{"formula": "O interstitial near the amorphous SiO2/amorphous InGaZnO4 interface", "case": "1.7 Å into the amorphous InGaZnO4 from interface 2, bonded to 1 O at charge +2, bonded to 1 Ga + 1 In + 1 Zn at charge -2", "xc": "HSE06", "remark": "one site in one model; the glass itself may hold the carrier; not converged with the cell's size; this method missed its lab check; includes rebonding", "vertical trap level ET − EV(a-InGaZnO4) for charge +2 → +1 [eV]": 2.59, "structural relaxation energy after vertical charging, q = +2 to q = +1 [eV]": 2.24, "total mass-weighted displacement, +2/+1 [amu^½ Å]": 8.4}
{"formula": "O interstitial near the amorphous Al2O3/amorphous InGaZnO4 interface", "case": "2.3 Å into the amorphous Al2O3 from interface 1, bonded to 1 Al + 1 In + 1 O at charge +1, bonded to 2 Al + 1 In at charge -2", "xc": "HSE06", "remark": "one site in one model; a metastable level; includes a wider rearrangement of the stack; the defect moves or rebonds away from this site; not converged with the cell's size; this method missed its lab check; includes rebonding", "vertical trap level ET − EV(a-InGaZnO4) for charge -1 → -2 [eV]": 3.36, "structural relaxation energy after vertical charging, q = -1 to q = -2 [eV]": 1.95, "total mass-weighted displacement, -1/-2 [amu^½ Å]": 11.2}